bare W(110), reaction Ta(NtBu)(NMe2)3 → C10H26N4Ta* + H* (by C-H scission; Ta(NtBu)(NMe2)3 = (tert-butylimido)tris(dimethylamido)tantalum) at a full inhibitor layer of butanethiol (bound by BuSH → C4H9* + S* + ½ H2; 2.7 per nm²), less one molecule per cell,, 1.48 nm² cell / r2SCAN+rVV10 (remark: an unconfirmed saddle; the inhibitors move aside, over an unknown barrier) / reacting C···H separation at the transition state: 1.26 Å / reacting H···W separation at the transition state: 1.83 Å / reacting C···W separation at the transition state: 2.51 Å
bare Ru(0001) slab, reaction Ru(EtCp)2 → C14H17Ru* + H* (by C-H scission; Ru(EtCp)2 = bis(ethylcyclopentadienyl)ruthenium) at a full inhibitor layer of chlorotrimethylsilane (bound by SiMe3Cl → SiC3H8Cl* + ½ H2; 1.9 per nm²), 1.57 nm² supercell / r2SCAN+rVV10 (remark: an unconfirmed saddle; other bonds change too; the inhibitors move aside, over an unknown barrier) / reacting C···H separation at the transition state: 1.44 Å / reacting H···Ru separation at the transition state: 1.63 Å / reacting C···Ru separation at the transition state: 2.53 Å